With r2SCAN, we obtain for a (010) slab of gadolinium monosilicide (about 8 Å thick, with La for the outermost Gd) a net magnetic moment of 2.00 μB/atom.
Calculations on monoclinic CoPt₂Ni₃(010) surface in Cm, #8 (7.9 Å film) with HISS yield a net magnetic moment of 0.96 μB/atom.
Calculations on tetragonal Fe₂Co₂Pd in I4/mmm, #139 with optB88-vdW yield a net magnetic moment of 1.77 μB/atom.
With r2SCAN, we obtain for the (11-20) surface of MgSnCoF6 in P312 (10.6 Å film) a net magnetic moment of 0.33 μB/atom.